Computed values

| crystal | symmetry | method | volume [A^3/atom] |
|---|---|---|---|
| monoclinic Sc2MoN4 | #13 | r²SCAN | 12.1 |